1. CuBC4N4 (space group #215), (111) plane strained biaxially by -1.2%: N12 strain energy 0.797 meV per atom, mean in-plane normal stress in the tension-positive convention -0.655 GPa
2. Hf5Cd (space group #123), +2% uniaxial deformation along [100], cell otherwise fixed: SevenNet-l3i5 (machine-learned potential) strain energy 3.269 meV per atom, applied uniaxial stress (σ > 0 for tension) 2.300 GPa
3. GeSi2 (space group #119), (001) plane strained biaxially by -3%: PET-MAD-S 1.6 (machine-learned potential) strain energy 17.44 meV per atom, mean in-plane normal stress in the tension-positive convention -4.626 GPa
4. hexagonal La2O3 (space group P-3m1), +1.5% uniaxial strain along [1-100]: GGA-PBEsol strain energy 0.978 meV per atom, applied uniaxial stress (σ > 0 for tension) 1.309 GPa
5. Cu2SnTe3 (space group #44), (010) plane strained biaxially by +1%: HSE strain energy 1.709 meV per atom, mean in-plane normal stress in the tension-positive convention 0.929 GPa
6. TiSe2 (space group #60), (001) plane strained biaxially by -2.4%: r²SCAN strain energy 10.22 meV per atom, mean in-plane normal stress in the tension-positive convention -3.231 GPa
7. CuIn3Sb2Te2 (space group #115), -3% uniaxial deformation along [100], cell otherwise fixed: rev-vdW-DF2 strain energy 5.994 meV per atom, applied uniaxial stress (σ > 0 for tension) -2.029 GPa
8. AlSnTe3 (space group #162), (0001) in-plane biaxial strain of +2%, no out-of-plane cell relaxation: rVV10 strain energy 7.920 meV per atom, mean in-plane normal stress in the tension-positive convention 1.817 GPa
9. CoNi3Si8 (space group #221), -2.25% [110] uniaxial strain: MACE-MPA-0 (machine-learned potential) strain energy 3.638 meV per atom, applied uniaxial stress (σ > 0 for tension) -3.827 GPa
10. LaPtIn3 (space group #107), (001) plane strained biaxially by +2%: PET-OMAD-S (machine-learned potential) (remark: doubtful: it relaxed to a cell whose proportions differ from the given one's by over 8%) strain energy 5.623 meV per atom, mean in-plane normal stress in the tension-positive convention 1.678 GPa
11. ordered Mg0.5Cd0.5S0.5Se0.5 (space group #25), (010) plane strained biaxially by +1.6%: r²SCAN strain energy 3.333 meV per atom, mean in-plane normal stress in the tension-positive convention 1.395 GPa
12. BaNiO2 (space group #63), +1.2% shear, axes [001] and [010]: PET-OMat-S (machine-learned potential) strain energy 0.217 meV per atom, τ 0.345 GPa
13. pyrochlore Lu2Ti2O7, (001) plane strained biaxially by -0.5%: PET-OMat-S (machine-learned potential) strain energy 0.712 meV per atom, mean in-plane normal stress in the tension-positive convention -1.997 GPa
14. YHOSe (space group #11), (001) plane strained biaxially by -4.5%: MACE-MPA-0+D3(BJ) (machine-learned potential) strain energy 28.49 meV per atom, mean in-plane normal stress in the tension-positive convention -6.069 GPa
15. CoPd3 (space group #123), (001) plane strained biaxially by -2%: CHGNet 0.3.0 (machine-learned potential) strain energy 5.009 meV per atom, mean in-plane normal stress in the tension-positive convention -2.901 GPa
16. zinc-blende BeS, +1% [001] uniaxial strain: PET-OMat-S (machine-learned potential) strain energy 0.568 meV per atom, applied uniaxial stress (σ > 0 for tension) 1.246 GPa